We ran r²SCAN (on a learned potential's structures, which DFT didn't relax again where its forces were small, with any size correction from that potential's own relaxations) on NaSr3TaO6 [R-3c] and found that its activation barrier for interstitial hydrogen migration in three dimensions is 0.84 eV. When Sr2TiGeO6 [Fm-3m] (ion: H, by: interstitial, directions: 3) is calculated with PBEsol (on a learned potential's structures, which DFT didn't relax again where its forces were small, with any size correction from that potential's own relaxations), the activation barrier for interstitial hydrogen migration in three dimensions is 0.25 eV.